Crystal & Method & Remark & Result \\
\hline
F dopant at the O site of amorphous In-Zn-O with cation ratio In:Zn = 5:1 & hybrid DFT (HSE06) & a learned potential made the glass; not checked against measurements; some sites trap no further electrons; some of its traps are shallow in r2SCAN, and may ionise in a larger cell & std. dev. of the charge-state transition level ε(+1/-1) over sites 0.34 eV \\
H at an interstitial site in low-density amorphous InGaZnO₄, ρ = 4.75 g cm⁻³ & DD-PBE0 & a learned potential made the glass; not checked against measurements; some of its traps are shallow in r2SCAN, and may ionise in a larger cell & std. dev. of the charge-state transition level ε(+1/-1) over sites 0.21 eV; spread (1σ) of the +1/-1 defect transition level over sites, once any downhill hop has occurred in each charge state 0.20 eV \\
O-site vacancy in the amorphous phase of In₂O₃ & hybrid DFT (HSE06) & a learned potential made the glass; not checked against measurements; the RPA puts such levels lower in energy; leaves out sites that trap nothing; some of its traps are shallow in r2SCAN, and may ionise in a larger cell & std. dev. of the charge-state transition level ε(+2/0) over sites 0.31 eV; spread (1σ) of the +2/0 defect transition level over sites, once any downhill hop has occurred in each charge state 0.21 eV; standard deviation among sites of the +2/0 charge transition level, both charge states confined to one site 0.30 eV \\
H at an O vacancy site in amorphous In Zn oxide with In and Zn in the atomic ratio 2:1 & HISS & a learned potential made the glass; not checked against measurements; leaves out sites that trap nothing; some of its traps are shallow in r2SCAN, and may ionise in a larger cell & std. dev. of the charge-state transition level ε(+1/-1) over sites 0.37 eV; spread (1σ) of the +1/-1 defect transition level over sites, once any downhill hop has occurred in each charge state 0.33 eV \\
N dopant at the O site of amorphous In-Ga-O with cation ratio In:Ga = 2:1 & HISS & a learned potential made the glass; not checked against measurements, and a related check on crystals missed & std. dev. of the charge-state transition level ε(+1/-1) over sites 0.28 eV; site-to-site spread (1σ) in the (+1/-1) defect level position above Ev 0.24 eV \\
O vacancy that has trapped two H in amorphous In–Ga–Zn oxide of composition In:Ga:Zn = 1:4:1 & HSE06 (relaxed in HSE06) & a learned potential made the glass; not checked against measurements; the RPA puts such levels lower in energy & std. dev. of the charge-state transition level ε(+2/0) over sites 0.33 eV; spread (1σ) of the +2/0 defect transition level over sites, once any downhill hop has occurred in each charge state 0.26 eV \\
one N atom replacing one O atom in amorphous In-Ga-Zn oxide (In:Ga:Zn atomic ratio 2:1:1) & hybrid DFT (HSE06) & a learned potential made the glass; not checked against measurements, and a related check on crystals missed & std. dev. of the charge-state transition level ε(+1/-1) over sites 0.24 eV; site-to-site spread (1σ) in the (+1/-1) defect level position above Ev 0.25 eV \\
N dopant at the O site of amorphous In-Zn-O with cation ratio In:Zn = 1:1 & hybrid DFT (HSE06) & a learned potential made the glass; not checked against measurements, and a related check on crystals missed & std. dev. of the charge-state transition level ε(+1/-1) over sites 0.24 eV; site-to-site spread (1σ) in the (+1/-1) defect level position above Ev 0.29 eV \\
F dopant at the O site of amorphous In-Zn-O with cation ratio In:Zn = 1:5 & DFT (r2SCAN) & a learned potential made the glass; not checked against measurements; some of its traps are shallow in r2SCAN, and may ionise in a larger cell & std. dev. of the charge-state transition level ε(+1/-1) over sites 0.22 eV \\
N dopant at the O site of amorphous In-Zn-O with cation ratio In:Zn = 1:3 & DFT (r2SCAN) & a learned potential made the glass; not checked against measurements, and a related check on crystals missed; a single hole may be bound too weakly & std. dev. of the charge-state transition level ε(+1/0) over sites 0.45 eV; std. dev. of the charge-state transition level ε(0/-1) over sites 0.25 eV; site-to-site spread (1σ) in the (+1/0) defect level position above Ev 0.46 eV; site-to-site spread (1σ) in the (0/-1) defect level position above Ev 0.26 eV \\
one Cl atom replacing one O atom in amorphous In-Ga-Zn oxide (In:Ga:Zn atomic ratio 1:1:2) & DFT (r2SCAN) & a learned potential made the glass; not checked against measurements; some of its traps are shallow in r2SCAN, and may ionise in a larger cell & std. dev. of the charge-state transition level ε(+1/-1) over sites 0.40 eV \\
H interstitial in amorphous In-Ga-Zn-O (In:Ga:Zn = 2:3:1) & DFT (r2SCAN) & a learned potential made the glass; not checked against measurements; the RPA puts such levels lower in energy & site-to-site standard deviation of the charge transition level ε(+1/-1) with the -1 state restricted to the hydride 0.22 eV \\
an O vacancy holding one H in amorphous Ga2O3 & HSE06 (relaxed in HSE06) & a learned potential made the glass; not checked against measurements; the RPA puts such levels lower in energy & std. dev. of the charge-state transition level ε(+1/-1) over sites 0.29 eV; spread (1σ) of the +1/-1 defect transition level over sites, once any downhill hop has occurred in each charge state 0.24 eV \\
interstitial O in amorphous In-Ga-Zn oxide (In:Ga:Zn = 3:2:1) & DFT (r2SCAN) & a learned potential made the glass; not checked against measurements, and a related check on crystals missed & std. dev. of the charge-state transition level ε(0/-2) over sites 0.17 eV; site-to-site spread (1σ) in the (0/-2) defect level position above Ev 0.19 eV \\
one N atom replacing one O atom in amorphous In-Ga-Zn oxide (In:Ga:Zn atomic ratio 1:3:2) & HISS & a learned potential made the glass; not checked against measurements, and a related check on crystals missed; a single hole may be bound too weakly & std. dev. of the charge-state transition level ε(+1/0) over sites 0.54 eV; std. dev. of the charge-state transition level ε(0/-1) over sites 0.38 eV; site-to-site spread (1σ) in the (+1/0) defect level position above Ev 0.53 eV; site-to-site spread (1σ) in the (0/-1) defect level position above Ev 0.39 eV \\
H interstitial in an amorphous Ga-Zn mixed oxide (Ga:Zn = 5:1 by moles of metal) & DD-PBE0 & a learned potential made the glass; not checked against measurements; some of its traps are shallow in r2SCAN, and may ionise in a larger cell & std. dev. of the charge-state transition level ε(+1/-1) over sites 0.17 eV; spread (1σ) of the +1/-1 defect transition level over sites, once any downhill hop has occurred in each charge state 0.17 eV \\
single hydrogen atom at an oxygen vacancy site in amorphous In-Ga-Zn oxide, cation ratio In:Ga:Zn = 4:1:1 & hybrid DFT (HSE06) & a learned potential made the glass; not checked against measurements; the RPA puts such levels lower in energy; leaves out sites that trap nothing; some of its traps are shallow in r2SCAN, and may ionise in a larger cell & std. dev. of the charge-state transition level ε(+1/-1) over sites 0.29 eV; spread (1σ) of the +1/-1 defect transition level over sites, once any downhill hop has occurred in each charge state 0.32 eV \\
one N atom replacing one O atom in amorphous In-Ga-Zn oxide (In:Ga:Zn atomic ratio 10:1:1) & hybrid DFT (HSE06) & a learned potential made the glass; not checked against measurements, and a related check on crystals missed; a single hole may be bound too weakly & std. dev. of the charge-state transition level ε(+1/0) over sites 0.31 eV; std. dev. of the charge-state transition level ε(0/-1) over sites 0.46 eV; site-to-site spread (1σ) in the (+1/0) defect level position above Ev 0.28 eV; site-to-site spread (1σ) in the (0/-1) defect level position above Ev 0.49 eV \\
F dopant at the O site of amorphous In-Ga-O with cation ratio In:Ga = 3:1 & DD-PBE0 & a learned potential made the glass; not checked against measurements; some sites trap no further electrons; some of its traps are shallow in r2SCAN, and may ionise in a larger cell & std. dev. of the charge-state transition level ε(+1/-1) over sites 0.39 eV \\
oxygen vacancy in 1:3:6 amorphous In-Ga-Zn oxide (In:Ga:Zn cation ratio) & hybrid DFT (HSE06) & a learned potential made the glass; not checked against measurements; the RPA puts such levels lower in energy; some of its traps are shallow in r2SCAN, and may ionise in a larger cell & std. dev. of the charge-state transition level ε(+2/0) over sites 0.33 eV; spread (1σ) of the +2/0 defect transition level over sites, once any downhill hop has occurred in each charge state 0.31 eV; standard deviation among sites of the +2/0 charge transition level, both charge states confined to one site 0.31 eV \\
H at an O vacancy site in amorphous Ga Zn oxide with Ga and Zn in the atomic ratio 1:5 & HISS & a learned potential made the glass; not checked against measurements; some of its traps are shallow in r2SCAN, and may ionise in a larger cell & std. dev. of the charge-state transition level ε(+1/-1) over sites 0.21 eV; spread (1σ) of the +1/-1 defect transition level over sites, once any downhill hop has occurred in each charge state 0.22 eV \\